Relaxed structures from a DFT study of Be on B's site next to a vacancy of B in BN (F-43m)

They can include metastable forms and reference structures, such as a clean host or a free molecule. Learned potentials proposed many of the starting structures, and made any amorphous part.

A periodic cell (B126BeN128, charge -1, net moment 3 μB), relaxed in DD-r2SCAN (22.4% exact exchange):
255
Lattice="-7.1836 7.1836 7.1836 7.1836 -7.1836 7.1836 7.1836 7.1836 -7.1836" pbc="T T T"
N 6.286 8.079 -6.284
B 5.388 7.183 -5.386
N 4.487 4.494 -4.485
N 6.285 6.285 -4.489
N 4.49 8.081 -4.489
B 3.588 3.595 -3.589
B 5.386 5.389 -3.59
N 4.488 2.694 -2.693
N 2.692 4.49 -2.691
N 6.284 4.489 -2.694
N 9.86 4.47 -2.697
N 4.488 6.287 -2.693
N 8.081 6.284 -2.694
N 6.285 8.081 -2.692
B 3.592 1.794 -1.794
B 1.797 3.588 -1.791
B 5.387 3.593 -1.797
B 8.974 3.586 -1.801
B 3.588 5.389 -1.795
B 7.185 5.388 -1.798
B 5.387 7.184 -1.796
B 3.588 8.978 -1.798
N 0.898 0.896 -0.896
N 4.49 0.897 -0.897
N 2.697 2.689 -0.896
N 6.286 2.695 -0.9
N 9.876 2.691 -0.899
N 0.91 4.475 -0.893
N 4.489 4.491 -0.9
N 8.08 4.489 -0.9
N 2.693 6.284 -0.897
N 6.284 6.286 -0.899
N 4.488 8.08 -0.899
N 2.692 9.875 -0.901
B 3.592 -0.002 0.006
B 7.184 0 -0.001
B 10.776 0 0
B 1.798 1.791 0.005
B 5.39 1.797 -0.001
B 8.982 1.797 -0.003
B 0.004 3.588 0.005
B 3.592 3.592 -0.001
B 7.186 3.595 -0.003
B 1.796 5.383 0.004
B 5.388 5.39 -0.002
B 3.588 7.182 -0.001
B 7.181 7.184 0.002
B 1.788 8.973 -0.006
B 5.384 8.977 -0.001
B 3.588 10.771 -0.003
B 1.792 12.568 -0.001
B -0.001 14.365 0.001
N 4.488 -0.9 0.899
N 8.08 -0.896 0.898
N 11.672 -0.897 0.899
N 2.696 0.895 0.901
N 6.293 0.901 0.89
N 9.88 0.898 0.895
N 0.901 2.688 0.903
N 4.493 2.702 0.89
N 8.086 2.698 0.892
N 11.675 2.69 0.9
N -0.895 4.475 0.912
N 2.697 4.487 0.901
N 6.287 4.496 0.892
N 0.909 6.281 0.91
N 4.489 6.285 0.898
N 2.692 8.078 0.897
N 6.282 8.081 0.9
N 0.893 9.873 0.894
N 4.487 9.871 0.893
N 2.689 11.663 0.889
N 0.891 13.466 0.893
B 3.591 -1.793 1.805
B 7.177 -1.791 1.802
B 10.772 -1.792 1.8
B 1.808 -0.004 1.809
B 5.384 -0.01 1.803
B 8.98 0.005 1.794
B 0.003 1.791 1.8
B 3.588 1.792 1.801
B 7.189 1.802 1.792
B 10.777 1.796 1.795
B -1.792 3.588 1.799
B 1.799 3.588 1.8
B 5.393 3.598 1.791
B 8.984 3.597 1.792
B 0.002 5.383 1.798
B 3.593 5.385 1.799
B 7.186 5.391 1.793
B 1.796 7.178 1.797
B 5.386 7.183 1.797
B -0.008 8.973 1.789
B 3.587 8.976 1.793
B 1.789 10.77 1.791
B -0.002 12.568 1.794
N 2.635 -0.963 2.636
N 4.571 0.98 2.613
N 8.077 -2.692 2.697
N 6.281 -0.899 2.693
N 9.876 -0.896 2.695
N 0.9 0.895 2.697
N 8.093 0.902 2.68
N -0.898 2.689 2.698
N 2.695 2.691 2.697
N 6.296 2.716 2.677
N 9.881 2.697 2.69
N -2.693 4.49 2.694
N 0.9 4.486 2.699
N 4.491 4.49 2.694
N 8.086 4.497 2.69
N -0.899 6.284 2.695
N 2.696 6.284 2.698
N 6.285 6.286 2.694
N 0.895 8.078 2.693
N 4.488 8.079 2.694
N -0.903 9.875 2.694
N 2.688 9.871 2.69
N 0.887 11.663 2.69
B 7.181 -3.592 3.596
B 1.803 -1.793 3.593
B 5.369 -1.81 3.581
B 8.972 -1.791 3.598
B 0.004 -0.002 3.594
B 7.177 0.019 3.594
B 10.772 0.001 3.593
B -1.796 1.794 3.594
B 1.799 1.792 3.59
B 5.406 1.796 3.602
B 8.98 1.8 3.588
B -3.59 3.594 3.59
B -0.003 3.592 3.594
B 3.596 3.585 3.597
B 7.19 3.598 3.588
B -1.797 5.389 3.59
B 1.797 5.385 3.594
B 5.388 5.386 3.593
B -0.002 7.182 3.59
B 3.591 7.181 3.593
B -1.799 8.978 3.59
B 1.792 8.976 3.589
B 5.385 8.979 3.593
B -0.005 10.771 3.589
B 3.586 10.771 3.587
N 6.335 0.952 4.438
N 8.082 -4.493 4.493
N 6.291 -2.707 4.493
N 4.517 -1.04 4.519
N 8.079 -0.896 4.492
N 9.877 0.899 4.488
N -2.694 2.694 4.49
N 0.888 2.702 4.494
N 4.491 2.696 4.493
N 8.095 2.709 4.486
N -4.486 4.494 4.489
N -0.901 4.491 4.491
N 2.693 4.49 4.492
N 6.287 4.492 4.489
N -2.695 6.287 4.49
N 0.896 6.285 4.49
N 4.489 6.285 4.491
N -4.49 8.081 4.491
N -0.901 8.08 4.49
N 2.692 8.079 4.489
N 6.284 8.08 4.491
N 0.892 9.871 4.488
N 4.487 9.873 4.489
N 2.612 0.98 4.572
B 7.184 -5.389 5.391
B 5.388 -3.593 5.39
B 3.579 -1.81 5.37
B 7.18 -1.796 5.406
B 1.801 -0.01 5.386
Be 5.375 0.025 5.377
B 8.971 0 5.387
B -0.003 1.797 5.391
B 3.6 1.796 5.407
B 7.181 1.795 5.367
B -1.799 3.592 5.388
B 1.79 3.598 5.395
B 5.387 3.587 5.389
B 8.981 3.594 5.383
B -3.592 5.389 5.388
B -0.004 5.39 5.389
B 3.591 5.386 5.39
B 7.183 5.386 5.387
B -5.388 7.183 5.39
B -1.798 7.183 5.388
B 1.795 7.183 5.387
B 5.387 7.183 5.388
B -0.002 8.977 5.385
B 3.591 8.979 5.387
N 6.287 -4.495 6.289
N 4.491 -2.707 6.292
N 2.691 -0.899 6.282
N 6.33 -0.949 6.332
N 0.888 0.901 6.295
N 8.08 0.895 6.282
N 4.436 0.952 6.337
N -0.902 2.695 6.287
N 2.676 2.716 6.298
N 6.282 2.695 6.284
N -2.696 4.489 6.285
N 0.891 4.496 6.289
N 4.487 4.492 6.288
N 8.08 4.489 6.283
N -4.49 6.285 6.287
N -0.901 6.286 6.286
N 2.692 6.286 6.287
N 6.284 6.285 6.285
N 0.898 8.081 6.284
N 4.49 8.08 6.286
B 5.389 -5.389 7.185
B 3.595 -3.592 7.183
B 1.8 -1.791 7.178
B 5.405 -1.796 7.181
B 3.592 0.019 7.179
B 7.177 -0.019 7.179
B 1.79 1.802 7.191
B 5.366 1.795 7.182
B -0.005 3.595 7.187
B 3.587 3.598 7.192
B 7.177 3.586 7.179
B -1.8 5.388 7.187
B 1.792 5.391 7.187
B 5.385 5.386 7.184
N 2.696 -2.692 8.079
N 0.897 -0.896 8.081
N 4.49 -0.896 8.081
N 2.678 0.902 8.095
N 6.281 0.895 8.082
N 0.89 2.698 8.087
N 4.484 2.709 8.097
N -0.902 4.489 8.082
N 2.688 4.497 8.088
N 6.282 4.489 8.081
B 3.596 -1.791 8.973
B 1.793 0.005 8.982
B 5.386 0 8.973
B -0.005 1.797 8.983
B 3.586 1.8 8.982
B -1.802 3.586 8.976
B 1.79 3.597 8.985
B 5.382 3.594 8.983
N 2.694 -0.896 9.877
N 0.893 0.898 9.882
N 4.486 0.899 9.879
N -0.901 2.691 9.878
N 2.689 2.697 9.883
N -2.698 4.47 9.862
B 1.799 -1.792 10.774
B -0.002 0 10.777
B 3.591 0.001 10.774
B 1.793 1.797 10.779
N 0.898 -0.897 11.674

A periodic cell (B126BeN128, charge -2, net moment 2 μB), relaxed in DD-r2SCAN (22.4% exact exchange):
255
Lattice="-7.1836 7.1836 7.1836 7.1836 -7.1836 7.1836 7.1836 7.1836 -7.1836" pbc="T T T"
B 7.194 5.388 -5.388
B 5.391 7.181 -5.384
N 4.492 4.488 -4.485
N 8.086 4.511 -4.502
N 6.287 6.29 -4.489
N 4.492 8.081 -4.486
B 3.598 3.588 -3.585
B 7.201 3.605 -3.606
B 5.387 5.389 -3.586
B 3.591 7.185 -3.587
N 4.487 2.695 -2.691
N 8.043 2.853 -2.651
N 2.692 4.491 -2.691
N 6.275 4.508 -2.689
N 4.485 6.292 -2.69
N 2.692 8.083 -2.692
N 4.488 9.877 -2.695
B 3.599 1.798 -1.798
B 10.772 1.811 -1.804
B 1.795 3.591 -1.795
B 5.388 3.594 -1.778
B 8.994 3.615 -1.819
B 3.585 5.396 -1.787
B 7.179 5.392 -1.794
B 1.791 7.187 -1.789
B 5.381 7.189 -1.789
B 3.588 8.983 -1.79
B 1.797 10.773 -1.792
N 0.899 0.899 -0.899
N 4.49 0.903 -0.904
N 11.683 0.893 -0.89
N 2.692 2.696 -0.897
N 6.239 2.746 -0.854
N 9.878 2.696 -0.905
N 4.473 4.507 -0.891
N 8.077 4.508 -0.89
N 2.686 6.293 -0.894
N 6.279 6.294 -0.893
N 0.895 8.082 -0.896
N 4.485 8.087 -0.894
N 2.694 9.88 -0.897
N 0.901 11.672 -0.896
B 0.004 0 0.001
B 3.601 0.008 -0.009
B 1.798 1.799 -0.001
B 5.392 1.817 -0.008
B 8.978 1.777 -0.012
B 3.587 3.599 0.006
B 7.164 3.594 -0.005
B 10.769 3.587 -0.01
B 1.784 5.391 0.003
B 5.377 5.396 0.008
B 8.973 5.39 -0.002
B -0.006 7.18 0.006
B 3.576 7.199 0.018
B 7.178 7.188 0.003
B 1.794 8.982 0.02
B 0.013 10.764 0.017
N 0.901 -0.891 0.894
N 4.497 -0.887 0.89
N 8.088 -0.912 0.911
N 11.681 -0.904 0.904
N -0.896 0.898 0.899
N 2.695 0.902 0.896
N 6.29 0.903 0.895
N 9.892 0.893 0.909
N 0.896 2.694 0.897
N 4.477 2.7 0.91
N 8.079 2.693 0.894
N 11.671 2.69 0.895
N 2.687 4.493 0.902
N 6.279 4.506 0.912
N 9.872 4.487 0.893
N 0.889 6.267 0.883
N 4.481 6.295 0.906
N 2.684 8.091 0.91
N 0.906 9.874 0.908
N -0.892 11.671 0.902
B 7.189 -1.796 1.796
B 10.781 -1.802 1.802
B 1.8 0.002 1.793
B 5.396 0.008 1.786
B 8.984 -0.004 1.796
B 0 1.797 1.796
B 3.591 1.802 1.797
B 7.185 1.797 1.787
B 10.776 1.791 1.796
B 1.792 3.597 1.799
B 5.382 3.598 1.798
B 8.973 3.586 1.787
B -0.012 5.386 1.788
B 3.579 5.398 1.804
B 7.177 5.393 1.799
B 1.756 7.214 1.832
B 5.376 7.194 1.803
B 0.032 8.949 1.838
B 3.556 9.014 1.832
B -1.783 10.763 1.806
B 1.825 10.754 1.827
N 4.514 -2.667 2.687
N 8.083 -2.697 2.698
N 2.699 -0.889 2.688
N 6.295 -0.89 2.692
N 9.881 -0.901 2.699
N 0.898 0.901 2.694
N 4.492 0.902 2.692
N 8.085 0.898 2.693
N -0.9 2.693 2.692
N 2.691 2.695 2.698
N 6.285 2.696 2.694
N 9.874 2.69 2.692
N 0.894 4.488 2.693
N 4.487 4.492 2.699
N 8.079 4.489 2.693
N -0.926 6.247 2.675
N 2.688 6.285 2.701
N 6.284 6.29 2.699
N 0.826 8.005 2.652
N 4.486 8.086 2.701
N -0.894 9.876 2.698
N 2.76 9.955 2.657
B 1.8 -1.794 3.586
B 5.393 -1.788 3.582
B 8.981 -1.797 3.596
B 0 0.001 3.593
B 3.594 0.003 3.587
B 7.187 0.003 3.589
B -1.797 1.797 3.594
B 1.795 1.798 3.592
B 5.39 1.797 3.59
B 8.978 1.795 3.591
B -0.002 3.596 3.59
B 3.59 3.594 3.595
B 7.184 3.589 3.591
B 10.77 3.588 3.588
B -1.805 5.381 3.579
B 1.79 5.398 3.597
B 5.389 5.386 3.595
B 8.977 5.384 3.59
B -0.006 7.198 3.561
B 3.584 7.185 3.582
B 7.181 7.184 3.594
B -1.785 8.96 3.593
B 5.378 8.982 3.593
B 3.577 10.771 3.562
N -0.953 8.026 4.433
N 4.493 -4.487 4.487
N 2.711 -2.668 4.485
N 6.287 -2.693 4.486
N 0.896 -0.891 4.49
N 4.495 -0.889 4.485
N 8.081 -0.897 4.49
N -0.9 0.901 4.492
N 2.693 0.901 4.488
N 6.288 0.9 4.489
N 0.898 2.694 4.49
N 4.492 2.693 4.491
N 8.081 2.692 4.49
N -0.901 4.486 4.486
N 2.696 4.486 4.494
N 6.289 4.486 4.492
N 9.872 4.485 4.488
N -2.711 6.27 4.482
N 0.896 6.277 4.492
N 4.5 6.274 4.496
N 2.786 7.983 4.587
B 5.382 -3.594 5.379
B 3.594 -1.791 5.377
B 7.18 -1.797 5.386
B 1.793 0.001 5.386
B 5.387 0 5.385
B -0.001 1.799 5.388
B 3.592 1.794 5.388
B 7.186 1.794 5.393
B -1.795 3.596 5.385
B 1.797 3.593 5.389
B 5.394 3.586 5.394
B -3.593 5.387 5.381
B 0.002 5.395 5.381
B 3.598 5.378 5.395
B 7.188 5.383 5.392
B -5.384 7.185 5.385
B -1.791 7.186 5.357
B 1.781 7.176 5.402
B 5.39 7.18 5.391
Be 0.011 8.951 5.363
N 6.285 -4.493 6.283
N 4.487 -2.695 6.279
N 8.079 -2.699 6.281
N 2.691 -0.894 6.283
N 6.28 -0.902 6.279
N 0.895 0.901 6.286
N 4.485 0.897 6.281
N -0.895 2.696 6.283
N 2.695 2.692 6.287
N 6.289 2.69 6.289
N -2.69 4.494 6.279
N 0.901 4.486 6.287
N 4.498 4.481 6.291
N -4.489 6.291 6.279
N -0.894 6.286 6.279
N 2.712 6.259 6.299
N 6.29 6.282 6.289
N 0.95 8.027 6.332
B 5.389 -5.389 7.184
B 7.179 -3.594 7.179
B 5.382 -1.801 7.177
B 3.588 -0.003 7.179
B -1.8 1.806 7.187
B 1.794 1.795 7.184
B 5.391 1.786 7.188
B -3.587 3.599 7.186
B 0.001 3.595 7.182
B 3.598 3.585 7.19
B -5.378 5.39 7.183
B -1.788 5.397 7.174
B 1.801 5.38 7.19
B 5.396 5.38 7.19
B 0.021 7.185 7.176
B 3.597 7.176 7.189
N 6.278 -2.706 8.072
N 0.894 -0.893 8.084
N 4.479 -0.906 8.072
N -0.901 0.902 8.085
N 2.688 0.897 8.078
N 6.268 0.89 8.068
N -2.681 2.702 8.07
N 0.898 2.694 8.083
N 4.491 2.69 8.083
N -4.482 4.51 8.066
N -0.891 4.494 8.077
N 2.699 4.482 8.088
B 5.382 -3.596 8.974
B 3.585 -1.802 8.972
B 1.792 0 8.978
B 5.385 -0.01 8.972
B -0.004 1.798 8.982
B 3.592 1.79 8.979
B -1.798 3.6 8.974
B 1.798 3.588 8.984
B -3.583 5.392 8.971
N 4.477 -2.707 9.871
N 2.687 -0.902 9.873
N 0.896 0.898 9.879
N 4.475 0.893 9.862
N -0.898 2.695 9.877
N 2.693 2.692 9.879
B 3.592 -0.004 10.769
B 1.797 1.795 10.776
B -0.002 3.59 10.775
N 0.898 -0.899 11.674
N -0.897 0.897 11.676
N 2.692 0.898 11.67
N 0.897 2.692 11.673
B -0.001 1.795 12.57

A periodic cell (B126BeN128, net moment 2 μB), relaxed in r2SCAN:
255
Lattice="-7.2192 7.2192 7.2192 7.2192 -7.2192 7.2192 7.2192 7.2192 -7.2192" pbc="T T T"
N 6.29 6.297 -4.528
B 5.404 5.41 -3.616
N 8.022 6.223 -2.815
N 4.511 2.706 -2.707
N 8.122 2.709 -2.708
N 2.707 4.512 -2.707
N 6.307 4.504 -2.714
N 4.511 6.317 -2.709
N 2.707 8.123 -2.708
B 3.607 1.805 -1.802
B 7.22 1.805 -1.805
B 1.806 3.608 -1.803
B 5.411 3.607 -1.803
B 9.025 3.612 -1.807
B 3.61 5.416 -1.806
B 7.219 5.419 -1.799
B 1.806 7.22 -1.805
B 5.416 7.225 -1.81
B 3.609 9.026 -1.805
N 4.511 0.904 -0.901
N 8.121 0.904 -0.902
N 2.708 2.707 -0.902
N 6.32 2.709 -0.905
N 9.926 2.709 -0.903
N 0.905 4.51 -0.901
N 4.514 4.514 -0.905
N 8.124 4.518 -0.907
N 2.708 6.319 -0.904
N 6.319 6.321 -0.906
N 0.904 8.121 -0.902
N 4.511 8.124 -0.902
N 2.706 9.927 -0.902
B 3.604 0.004 0.005
B 7.218 0.001 0.001
B 1.803 1.804 0.006
B 5.416 1.806 -0.002
B 9.023 1.805 -0.001
B 12.63 1.8 -0.005
B 0.005 3.603 0.005
B 3.61 3.611 0
B 7.22 3.611 -0.001
B 10.832 3.605 0.002
B 1.807 5.415 0
B 5.414 5.416 -0.002
B 0.005 7.217 0.004
B 3.61 7.221 -0.002
B 7.219 7.213 -0.004
B 1.806 9.023 0
B 5.404 9.031 0.005
B 1.8 12.631 -0.003
N 4.509 -0.9 0.906
N 8.121 -0.898 0.906
N 2.704 0.903 0.905
N 6.317 0.905 0.903
N 9.924 0.903 0.901
N 13.519 0.899 0.887
N 0.903 2.703 0.904
N 4.524 2.71 0.892
N 8.121 2.709 0.901
N 11.73 2.705 0.902
N -0.898 4.508 0.907
N 2.711 4.519 0.896
N 6.32 4.516 0.899
N 0.905 6.316 0.904
N 4.514 6.319 0.9
N -0.896 8.121 0.908
N 2.707 8.121 0.903
N 6.307 8.129 0.91
N 0.903 9.924 0.901
N 4.505 9.929 0.908
N 2.705 11.731 0.903
N 0.897 13.522 0.889
B 3.606 -1.803 1.807
B 7.219 -1.802 1.807
B 1.783 0 1.806
B 5.416 -0.004 1.805
B 9.023 0.001 1.805
B 12.623 -0.001 1.794
B -0.006 1.785 1.804
B 3.608 1.816 1.807
B 7.219 1.805 1.804
B 10.828 1.804 1.804
B -1.802 3.605 1.81
B 1.812 3.603 1.812
B 5.416 3.612 1.803
B 9.021 3.608 1.806
B 0.005 5.409 1.811
B 3.61 5.415 1.803
B 7.22 5.416 1.803
B -1.797 7.221 1.812
B 1.806 7.217 1.806
B 5.411 7.217 1.808
B 0.003 9.022 1.807
B 3.607 9.024 1.807
B 1.807 10.825 1.8
B -0.008 12.628 1.794
N 4.512 -2.708 2.709
N 8.122 -2.706 2.71
N 2.706 -0.904 2.711
N 6.319 -0.903 2.709
N 9.925 -0.902 2.707
N 0.845 0.849 2.654
N 4.524 0.908 2.703
N 8.122 0.904 2.708
N 11.727 0.902 2.705
N -0.907 2.705 2.709
N 2.764 2.747 2.667
N 6.32 2.709 2.706
N 9.925 2.708 2.706
N -2.708 4.512 2.709
N 0.903 4.51 2.712
N 4.524 4.522 2.705
N 8.121 4.514 2.705
N -0.901 6.317 2.711
N 2.708 6.316 2.707
N 6.32 6.319 2.706
N -2.707 8.122 2.708
N 0.904 8.122 2.709
N 4.511 8.122 2.708
N -0.904 9.924 2.706
N 2.706 9.926 2.709
N 0.896 11.72 2.695
B 3.611 -3.61 3.609
B 7.222 -3.611 3.611
B 1.812 -1.804 3.605
B 5.423 -1.813 3.611
B 9.025 -1.804 3.611
B -0.009 0.01 3.585
B 3.619 -0.025 3.628
B 7.221 -0.001 3.611
B 10.828 0.001 3.608
B -1.805 1.807 3.608
Be 1.755 1.782 3.633
B 5.418 1.805 3.61
B 9.023 1.805 3.61
B -3.611 3.611 3.611
B -0.006 3.611 3.629
B 3.608 3.608 3.599
B 7.219 3.61 3.61
B -1.809 5.419 3.615
B 1.803 5.409 3.611
B 5.416 5.416 3.608
B -3.612 7.221 3.611
B 0.001 7.218 3.613
B 3.607 7.216 3.61
B -1.806 9.023 3.611
B 1.805 9.023 3.61
B 5.414 9.023 3.61
B -0.002 10.825 3.606
N 4.512 -4.513 4.512
N 2.708 -2.705 4.513
N 6.323 -2.713 4.513
N 4.532 -0.919 4.515
N 8.123 -0.903 4.513
N -0.906 0.904 4.51
N 2.854 0.939 4.475
N 6.319 0.901 4.514
N -2.711 2.71 4.513
N 4.524 2.712 4.507
N 8.122 2.707 4.511
N -0.92 4.528 4.516
N 2.704 4.51 4.512
N 6.317 4.512 4.51
N -2.713 6.322 4.513
N 0.9 6.317 4.514
N 4.511 6.316 4.51
N -0.903 8.123 4.513
N 2.705 8.122 4.511
N 6.316 8.121 4.511
N 0.845 2.761 4.565
B 5.422 -3.617 5.413
B 3.619 -1.808 5.406
B 7.224 -1.809 5.417
B 5.424 -0.005 5.42
B -0.009 1.829 5.405
B 3.619 1.786 5.44
B 7.221 1.804 5.415
B -1.815 3.621 5.415
B 1.783 3.609 5.414
B 5.416 3.61 5.419
B 9.023 3.609 5.413
B -3.615 5.419 5.416
B -0.006 5.418 5.419
B 3.604 5.409 5.411
B 7.218 5.413 5.414
B -5.417 7.22 5.417
B -1.808 7.222 5.417
B 1.803 7.217 5.414
B 5.411 7.217 5.412
B 3.608 9.022 5.413
N 6.318 -4.516 6.317
N 4.526 -2.719 6.323
N 6.323 -0.906 6.321
N 4.532 0.9 6.334
N -0.93 2.724 6.336
N 2.706 2.704 6.319
N 6.319 2.706 6.318
N -2.715 4.518 6.321
N 0.897 4.525 6.331
N 4.509 4.509 6.315
N 8.121 4.508 6.313
N -4.515 6.318 6.318
N -0.907 6.322 6.321
N 2.704 6.316 6.316
N 6.312 6.313 6.312
N 4.506 8.121 6.311
N 2.811 -0.981 6.395
N 0.803 1.01 6.411
B 1.796 -1.796 7.21
B 5.424 -1.811 7.225
B 3.619 0.009 7.222
B 1.812 1.809 7.218
B 5.423 1.804 7.227
B -3.614 3.613 7.221
B -0.008 3.62 7.225
B 3.606 3.607 7.218
B 7.219 3.607 7.217
B -1.81 5.419 7.222
B 1.8 5.417 7.222
B 5.409 5.412 7.215
B 3.605 7.218 7.214
B 7.213 7.215 7.216
N 2.713 -2.71 8.125
N 0.905 -0.898 8.115
N 4.526 -0.908 8.134
N 2.708 0.901 8.12
N 0.896 2.72 8.133
N 4.512 2.705 8.123
N -0.908 4.518 8.128
N 2.705 4.512 8.122
N 6.311 4.506 8.116
N 4.504 6.313 8.115
B 3.613 -1.806 9.029
B 1.806 0.002 9.022
B -0.002 1.808 9.028
B 3.611 1.805 9.025
B -1.808 3.611 9.027
B 1.807 3.614 9.028
B 5.411 3.607 9.023
B 3.605 5.413 9.021
N 2.706 -0.901 9.925
N 0.903 0.903 9.925
N -0.904 2.708 9.929
N 2.706 2.706 9.927
N 4.505 4.506 9.924
B 1.804 -1.803 10.829
B 0.001 0.001 10.828
B 1.805 1.804 10.83
B 3.607 3.608 10.829
N 2.705 -2.706 11.731
N 0.901 -0.902 11.73
N 2.705 0.903 11.731
N 0.904 2.705 11.731
B 0.001 1.802 12.635
N 0.9 0.901 13.536
